Computed values

DFT (r2SCAN) gives Nb3MoCo8 [#115] (remark: doubtful: it includes the strain energy of another functional's geometry) an energy of mixing from NbCo2 and MoCo2 in the Fd-3m structure of -79.58 meV/atom.